* C15 NbCr<sub>2</sub> (Fd-3m, No. 227), Na at the Cr position, 1 in every 16 substituted: SCAN N(E) within ~0.4 eV of E<sub>F</sub> 0.869 states/eV per atom
* orthorhombic Al2 As1 In1 Sb2 (Imm2, No. 44), (100) surface, 10.8 Å thick: HISS+SOC calculated bandgap 1.44 eV
* hexagonal In3 Sn3 Y10 (P-62m, No. 189), neutral In-site vacancy, relative to the pure elements, supercell of 32 atoms: r2SCAN meta-GGA energy of formation 2.64 eV
* monoclinic ScOF, (010) surface, 7.7 Å thick: HSE03 calculated bandgap 3.32 eV
* triclinic Cu2 Sc1 Zn10 (P-1, No. 2), neutral Zn-site vacancy (14-fold site), relative to the pure elements, supercell of 26 atoms: DFT (PBEsol) energy of formation 1.17 eV
* spinel GeCu2O4 (I41/amd), P substituting for O, 1 in 16: HSE06 hybrid DFT (remark: doubtful: it includes the strain energy of another functional's geometry) substitution energy 5.00 eV
* 1T-SiTe<sub>2</sub> (P-3m1, No. 164), Cd at the Si position, 1 in every 9 substituted: HSE06 hybrid DFT (remark: doubtful) N(E) within ~0.4 eV of E<sub>F</sub> 0.298 states/eV per atom
* monoclinic Ca3 Mg1 Pd8 (Cm, No. 8), neutral C at an interstitial site, 36-atom supercell: DFT (PBEsol) N(E) within ~0.4 eV of E<sub>F</sub> 0.516 states/eV per atom
* rhombohedral Pb2 Se1 Sn2 Te3 (R-3m, No. 166), neutral Se-site vacancy, relative to the pure elements, supercell of 32 atoms: HSE06 hybrid DFT (remark: doubtful: it includes the strain energy of another functional's geometry) energy of formation 2.43 eV
* BaMg2Bi2 (I4/mmm): PBEsol+D3(BJ) calculated largest gap near E<sub>F</sub> 0.244 eV, calculated gap between the highest occupied and lowest unoccupied levels 0.244 eV
* rock-salt SnSe (Fm-3m), Ru substituting for Sn, 1 in 16: HSE06 hybrid DFT (remark: doubtful: it includes the strain energy of another functional's geometry) substitution energy 1.53 eV
* tetragonal Si1 Ta2 (I4/mcm, No. 140), Zn at the Si position, 1 in every 8 substituted: DFT (PBEsol) substitution energy 1.51 eV